- wurtzite gallium(III) antimonide, (10-10) slab, film thickness 3.8 Å: PET-OMat-S+D3(BJ) (machine-learned potential) surface formation energy 0.5 J/m2
- CoCu (P-6m2), (11-20) surface, 8.6 Å film: PET-OMat-S (machine-learned potential) surface formation energy 2.0 J/m2